Computed values

Task: estimate the r²SCAN+rVV10 result for BaCS3 (#33).
Answer: average volume per atom 23.0 Å³ per atom